Calculated properties

| Crystal | Space group | Case | Functional | Remark | Result |
|---|---|---|---|---|---|
| dried a-SiO2 with strained, exposed Si atoms and 1.4 free OH groups per nm² | - | C atom (bonded to 3 H and N; one of 10 alike) of intact adsorbed Ta(NMe2)5, coverage 0.69 per nm² | r2SCAN+rVV10 | one small patch, and a learned potential made the glass; the surface is metastable, as it has a lower form; at best metastable, as a reacted form is lower | shortest bond length C-H 1.09 Å; longest bond length C-H 1.10 Å; bond length C-N 1.45 Å; height above the adsorbate-free surface's top heavy atom 2.0 Å |
| monoclinic HfO2 | P21/c | vanadium on the Hf site, charge -1, spin 1, about C1 symmetry, nucleus: O with 3 Hf at 2.12 to 2.18 Å and 1 V at 2.30 Å, 2.3 Å from the atom with the most spin | HSE | - | isotropic ¹⁷O hyperfine coupling a 1.47 MHz; axial ¹⁷O hyperfine coupling b (A∥ = a + 2b) 0.81 MHz; quadrupole coupling eQVzz/h of ¹⁷O -0.50 MHz; field-gradient asymmetry η 0.34; net spin on the atom (in its Voronoi cell) 0.000 electrons; net s spin on the atom (in its PAW sphere) -0.001 electrons |